a shorted capacitor of polar (Pca21) Hf0.5Zr0.5O2 (001) between O-ended RuO2(100) electrodes, 8 cation planes thick, ordered alloy, rutile RuO2 strained to fit the film, abrupt single-domain model, polarization counted from cubic fluorite, with 1/2 O added for each outermost cation at its top interface, polarized toward the top interface, at the interface that the polarization points toward by r2SCAN+rVV10 (remark: not checked against measurements; the film reconstructed here) → number of contacts per unit area between film Hf and electrode Ru atoms 6.3 per nm², shortest Hf(film)–Ru(electrode) distance 3.07 Å, mean contact distance d(Hf_film–Ru_electrode) 3.33 Å
amorphous phase of In-Ga-Zn-O with 2:1:2 cation stoichiometry, O atom (bonded to 3 In and 1 Zn; 2.49 Å from the defect) at an O vacancy (charge +2; the missing O was bonded to 3 In; nearest metals In at 2.3 Å, In at 2.4 Å, In at 2.5 Å, Zn at 3.2 Å and In at 3.4 Å) by r2SCAN (remark: not checked against measurements; a learned potential made the glass; includes a lasting rearrangement of the glass; without the cell's charged background, about 0.2 eV higher per unit of positive charge; with the core hole its sign may differ) → initial-state ΔBE(O 1s) vs. the O mean in the defect-free film 1.00 eV, O 1s BE shift (initial state only, same atom, defective minus pristine) 0.59 eV
MFM capacitor at V = 0 (film: Pca21 ZrO$_2$ (001), both electrodes: WN (0001) with W termination), monodomain ferroelectric 8 cation layers thick, NiAs-phase WN strained to be commensurate with it, sharp interfaces, zero of polarization at cubic fluorite by PBEsol on r2SCAN+rVV10 geometries (remark: not checked against measurements; the electrode is strained by up to 6.8%) → electric field across the film thickness (negative when opposing the polarisation) 1.1 MV/cm
amorphous InGaZnO$_4$ quenched at 270 K/ps, O atom (bonded to 2 In and 1 Zn; 3.45 Å from the defect) at an O vacancy with one H 3.5 Å away (charge -1; as H on metal; the missing O was bonded to 1 In and 3 Zn; the metals nearest to the vacant site are In at 1.6 Å, In at 1.8 Å, Zn at 2.0 Å, Zn at 3.6 Å and In at 3.9 Å) by LAK on r2SCAN geometries (remark: such values missed their lab check; a learned potential made the glass; metals trap two of the electrons, and in HSE06 such forms are almost never as stable as charge +1; includes a lasting rearrangement of the glass) → electric quadrupole coupling constant C_Q of the O-17 nucleus 3.28 MHz
tetragonal CuAl$_2$ [I4/mcm, tetragonal], W-O pair (W on Al's site and interstitial O), θ-phase supercell with 96 lattice sites by RPBE on rescaled r2SCAN geometries (remark: not checked against measurements; the interaction reaches far, so further shells and periodic images may matter; only an order of magnitude, with no vibrational entropy) → base-10 logarithm of the mass-action constant for pair formation at 100 °C (dilute solution, concentrations per host atom) 3.3, base-10 logarithm of the mass-action constant for pair formation at 400 °C (dilute solution, concentrations per host atom) 2.2
bixbyite In$_2$O$_3$, complex of an O vacancy and O-site N, net spin moment: 1 μB for charge +2, 0 μB for charge +1, metastable defect configuration for charge +1 by HISS (remark: one charge is never the lowest (negative U); the host also self-traps holes; such values missed their lab check) → PL FWHM (0 K, hole capture, initial charge +1) 0.45 eV
β-Si3N4(0001) with 6.0 F and 6.0 NH per nm², etch step (*N)2(*NH)SiF + HF(g) + H2O(g) → (*N)(*NH)SiF2 + *NH + H2O(g) (HF breaking the Si-N back bond (to *N), with H2O as the proton's relay), 1.50 nm² cell by HSE06-D3(BJ)//r2SCAN+rVV10 with a ωB97M-V cluster correction (remark: r2SCAN+rVV10 missed its lab check on barriers) → activation energy from the adsorbed state 1.40 eV, saddle-point energy relative to the separated-reactant asymptote 0.53 eV, activation energy of the reverse reaction starting from the adsorbed products 0.80 eV
dication [V(H$_3$SiO$_4$)(H$_2$O)$_5$]²⁺ in water, octahedral, triplet, ligand bound by 1 O, protonated at O ×3; ligand, in any protonation state: silicate by B3LYP-D4/C-PCM with no outer waters → V–O(ligand) bond length 1.861 Å, shortest V–OH2 bond length 2.040 Å, largest V–O$_w$ bond distance 2.081 Å
AlP (F-43m) with Mg on 1.56% of the Al sites (3.8×10²⁰ cm⁻³), periodic array of neutral dopants, at the undoped r2SCAN lattice, no spin-orbit coupling by r2SCAN (remark: not checked against measurements) → VBM position above E$_F$ in the charged, jellium-compensated undoped cell with the same hole count 0.080 eV
AlN, complex of Al-site Y and Al-site Si, charge 0, spin 1/2, about C1 symmetry, nucleus: Al with 4 N at 1.88 to 1.90 Å, 3.12 Å from the atom with the most spin by r2SCAN on HSE06 geometries → aluminum-27 nuclear quadrupole coupling eQV_zz/h -2.23 MHz, N↑ − N↓ in the atom's Voronoi cell 0.018 electrons
fluorine-terminated m-ZrO$_2$($\bar{1}$11) with a F surface density of 18.0 nm⁻², reaction Zr* + 4 F* + Hacac(g) → Zr vacancy + ZrF3(acac)(g) + HF(g) at a top Zr atom (originally bonded to 6 F; already out on the surface, 6.4 Å from its lattice site), for a reconstructed variant of the surface, lateral cell area 1.33 nm² by r2SCAN+rVV10 (remark: this method missed its lab check on which materials etch; the surface has many rebuilt forms, and lower ones may exist; the surface is metastable, as it has a lower form) → net reaction energy per atom removed 2.30 eV
bare MgO(100), C atom (in C4F5; bonded to 2 C and F; C-C 1.37 to 1.40 Å, C-F 1.42 Å) of reacted hexafluorobutadiene (split into C4F5 (on Mg and O) and F (on Mg)), coverage 0.71 per nm² by HSE06 ΔSCF on r2SCAN+rVV10 geometries (remark: its lab check passed, but had no case like this; other products may be lower) → E$_B$(C 1s) (adsorbate-free surface E$_{vac}$ = 0, calibrated to one experimental line) 290.98 eV
α-Al$_2$O$_3$(1$\bar{1}$02) hydroxylated to 4.1 terminal OH and 4.1 bridging OH per nm², etch step *Al + *OH + HI(g) → *Al-I + H2O(g) (HI turning OH into H2O), simulation box with 1.22 nm² in-plane area by r2SCAN+rVV10 (remark: not checked against measurements) → E$_{rxn}$ (non-interacting products minus non-interacting reactants) 0.04 eV, reaction energy ΔE at the most favourable site found (isolated reactants to isolated products) -0.26 eV, energy of the adsorbed products relative to the separated reactants -1.49 eV
hydroxylated monoclinic HfO2(-111), with 2.3 terminal OH and 2.3 bridging OH per nm², C atom (in C12H29N3Ta; bonded to 2 H, N and C; one of 4 alike) of the adsorbed product of the step O-H* + Ta(NtBu)(NEt2)3 → O-Ta(NtBu)(NEt2)2* + HNEt2, coverage 0.76 per nm² by r2SCAN ΔSCF on r2SCAN+rVV10 geometries (remark: not checked against measurements; the product may have lower forms) → core-level C 1s binding-energy shift (relative to C bonded to 2 H, N and C in gaseous Ta(NtBu)(NEt2)3, a mean over 6 such atoms) -0.44 eV, initial-state part of the C 1s shift (relative to C bonded to 2 H, N and C in gaseous Ta(NtBu)(NEt2)3, a mean over 6 such atoms) 0.59 eV, final-state (screening) part of the C 1s shift (relative to C bonded to 2 H, N and C in gaseous Ta(NtBu)(NEt2)3, a mean over 6 such atoms) -1.03 eV
Si(110) slab with H atoms on the remaining surface sites, band of the antisymmetric deformation of SiH3 bonded to Ge (mixed with the antisymmetric deformation of SiH3 bonded to Si; 2 modes per cell) at the reacting site after the step Si2H6(g) → SiH3* + SiH3* (at two bonded surface atoms (bare Si and bare Ge)), computational cell 1.3 nm² in area by r2SCAN+rVV10 (remark: the product may have lower forms) → ω$_{harm}$ (lowest mode of the band) 937 cm⁻¹, ω$_{harm}$ (highest mode of the band) 948 cm⁻¹
amorphous In-Zn-O with In:Zn = 2:1, H atom (of a hydroxyl; nearest O at 0.982 and 1.99 Å; its O has Zn at 2.09 Å (which has 3 O), In at 2.33 Å (6 O), In at 2.35 Å (6 O)) at interstitial H (charge -1; as a hydroxyl; nearest metals Zn at 2.4 Å, Zn at 2.6 Å, In at 2.7 Å, In at 2.8 Å and In at 2.8 Å) by HSE06 on r2SCAN geometries (remark: such values missed their lab check, which had only other elements; a learned potential made the glass; it may ionize in a larger cell; metals trap two of the electrons, and in HSE06 such forms are almost never as stable as charge +1) → ²H quadrupole coupling C_Q (eQV_zz/h) 0.245 MHz, EFG asymmetry parameter η 0.03
cubic BN (F-43m) with S on 3.12% of the N sites (2.7×10²¹ cm⁻³), periodic array of neutral dopants, at the undoped r2SCAN lattice, no spin-orbit coupling by LAK on r2SCAN geometries (remark: not checked against measurements) → scattering potential of the dopant for conduction electrons (product of cell volume and r.m.s. matrix element, wave vector change 1.74 Å⁻¹, 0.00 eV from the band edge) 11 eV Å³
gaseous SbMe2(NEt2), name: (diethylamido)dimethylantimony by ωB97M-V//ωB97X-D3(BJ) → N 2p component of the MO emptied upon vertical ionization 71 %, C 2p component of the MO emptied upon vertical ionization 16 %, H 1s component of the MO emptied upon vertical ionization 8 %, rms radius of the orbital vacated by ionization without geometry relaxation 1.7 Å
cubic AuAl$_2$ [Fm$\bar{3}$m, cubic], Au-site Pt, rich limits from the elemental reference phases or the onset of spontaneous vacancy formation, neglecting secondary compound phases by r2SCAN (remark: not checked against measurements) → defect formation energy of dissolved Pt, Au-rich chemical potentials, bulk Pt reference -1.58 eV, defect formation energy of dissolved Pt, Al-rich chemical potentials, bulk Pt reference -3.03 eV
ZnO, complex of Zn-site In and Zn-site Cu, charge +1, spin 1/2, about C1 symmetry, nucleus: In with 4 O at 2.03 to 2.06 Å, part of the defect, 3.39 Å from the atom with the most spin by r2SCAN on HSE06 geometries → ¹¹⁵In nuclear quadrupole coupling constant -66.6 MHz, N↑ − N↓ in the atom's Voronoi cell 0.000 electrons
substitutional Ga on the W site in amorphous W$_{36}$Si$_{14}$N$_{50}$, unweighted average over sites by PBEsol on r2SCAN geometries (remark: not checked against measurements; a learned potential made the glass; the glass settled further at some sites; sites were chosen for an easy hop of the host's atom) → activation barrier for a jump into an adjacent vacant W site 0.42 eV
NbN [Fm-3m], in uniaxial strain normal to (111), lateral lattice held by RPBE (remark: in r2SCAN the structure is unstable, or nearly so, even before it's strained) → tensile stress (true) at 54% extension 75.0 GPa, tensile stress (true) at 57% extension 74.1 GPa, tensile stress (true) at 60% extension 72.8 GPa
3C-SiC [F$\bar{4}$3m, cubic], complex of a Si vacancy and a C-on-Si antisite, 3C polytype, charge -1, spin 3/2, about Cs symmetry, nucleus: Si with 4 C at 1.87 to 1.91 Å, 1.89 Å from the atom with the most spin, mean of 2 alike by DD-PBE0 on HSE06 geometries (remark: the isotropic part lacks core polarization) → isotropic ²⁹Si hyperfine parameter A$_{iso}$ 10.4 MHz, silicon-29 dipolar hyperfine coupling constant (A∥ − A$_{iso}$)/2 0.23 MHz
bond scission in MoOBr* yielding MoBr* + O* on Si-terminated Mo$_3$Si(110) after adsorption of an additional 17.7 Si atoms nm⁻², slab area 1.35 × 10⁻¹⁴ cm² per cell by optB88-vdW//rev-vdW-DF2 (remark: the same calculation in rev-vdW-DF2 missed its lab check on clean surfaces' barriers; the saddle has no imaginary mode on a rigid slab; the search may have missed a lower arrangement of the layer) → TS energy shift, covered minus clean surface, gas-referenced -0.34 eV